Simulation summary

Σ = 5 (210) CSL boundary in Fe with P and Y segregants | spin-polarised PBE | grain-boundary energy γ_GB: -1.03 J m⁻² | segregation energy E_seg: -1.51 eV per solute | E_seg of the least bound solute: -1.00 eV | grain boundary excess volume per unit area: 2.06 Å
molybdenum Σ3(111) CSL boundary decorated with two atoms of boron | VASP (PBEsol) | grain-boundary energy γ_GB: -0.658 J m⁻² | embrittlement potency: -0.527 eV per solute | grain boundary excess volume per unit area: 0.582 Å
Σ7(21-30) GB in Ru with two segregated B solutes | DFT-PBE | grain-boundary energy γ_GB: -0.198 J m⁻² | work of separation (WoS): 5.10 J m⁻² | embrittlement potency: -0.201 eV per solute | E_seg of the least bound solute: -1.82 eV
Pd Σ11(113) grain boundary co-doped with B and Y | Our DFT code (PBE) | grain-boundary energy γ_GB: -0.010 J m⁻² | embrittlement potency: -0.072 eV per solute | grain boundary excess volume per unit area: 0.829 Å
Σ5(310) aluminum bicrystal with two nickel atoms at the interface | VASP (PBEsol) | grain-boundary energy γ_GB: -0.124 J m⁻² | segregation energy E_seg: -0.549 eV per solute | grain boundary excess volume per unit area: 0.930 Å
Σ = 5 (310) CSL boundary in Mo with B and P segregants | VASP (PBEsol) | grain-boundary energy γ_GB: -1.14 J m⁻² | embrittlement potency: -0.077 eV per solute | grain boundary excess volume per unit area: 0.639 Å
Σ7(21-30) GB in Ru with two segregated P solutes | Our DFT code (PBE) | grain-boundary energy γ_GB: -0.470 J m⁻² | embrittlement potency: 1.31 eV per solute | grain boundary excess volume per unit area: 0.880 Å
Σ5(210) silver bicrystal with two beryllium atoms at the interface | DFT-PBE | grain-boundary energy γ_GB: -0.268 J m⁻² | work of separation (WoS): 1.70 J m⁻² | E_seg of the least bound solute: -1.05 eV | grain boundary excess volume per unit area: 0.572 Å
Al Σ11(113) grain boundary with two C atoms | DFT-PBE | grain-boundary energy γ_GB: -0.288 J m⁻² | work of separation (WoS): 1.80 J m⁻² | E_seg of the least bound solute: -0.682 eV | grain boundary excess volume per unit area: 0.288 Å
Σ3(112) Nb boundary containing B solute | VASP (PBEsol) | grain-boundary energy γ_GB: -0.027 J m⁻² | segregation energy E_seg: -0.462 eV per solute | E_seg of the least bound solute: -0.462 eV | grain boundary excess volume per unit area: 0.360 Å
Pt Σ11(113) GB with Bi solute | Our DFT code (PBE) | grain-boundary energy γ_GB: 0.061 J m⁻² | E_seg of the least bound solute: -0.656 eV | grain boundary excess volume per unit area: 0.745 Å
Au Σ11(113) GB with Y solute | Our DFT code (PBE) | grain-boundary energy γ_GB: 0.052 J m⁻² | work of separation (WoS): 1.77 J m⁻² | E_seg of the least bound solute: -0.101 eV | grain boundary excess volume per unit area: 0.681 Å
Al Σ11(113) grain boundary co-doped with Ni and Pt | Our DFT code (PBE) | grain-boundary energy γ_GB: 0.048 J m⁻² | work of separation (WoS): 1.69 J m⁻² | grain boundary excess volume per unit area: 0.734 Å
Σ = 5 (210) CSL boundary in Cu with B and Zr segregants | VASP (PBEsol) | grain-boundary energy γ_GB: -0.950 J m⁻² | work of separation (WoS): 3.63 J m⁻² | grain boundary excess volume per unit area: 0.990 Å
Σ5(310) tungsten bicrystal with two boron atoms at the interface | Our DFT code (PBE) | grain-boundary energy γ_GB: -2.03 J m⁻² | grain boundary excess volume per unit area: 0.469 Å
Σ = 5 (210) CSL boundary in Mo with B and H segregants | Our DFT code (PBE) | grain-boundary energy γ_GB: -1.32 J m⁻² | embrittlement potency: -0.237 eV per solute | grain boundary excess volume per unit area: 0.563 Å